Within r2SCAN, Ge substituting for Al (6-fold site) in θ-Al2O3 [C2/m] (1 in 12) is found to have a total spin magnetic moment of the cell of 1 μB and a largest local spin magnetic moment μ_spin of 0.386 μB.
Within LDA, vanadium substituting for silicon (next to 1 C) in tetragonal Si5CGe4 [I-4] (1-in-15 replacement) is found to have a calculated energy gap between occupied and unoccupied states of 0.043 eV.
monoclinic CoTeI [P21/m] was studied in r²SCAN+rVV10 (remark: doubtful), where its electron band mass equals 0.48 mₑ.
hexagonal ZrMn6AlSn5 [P-6m2] was studied in r2SCAN (remark: doubtful), where its C44 equals 55.91 GPa and its Poisson's ratio (Hill) equals 0.208.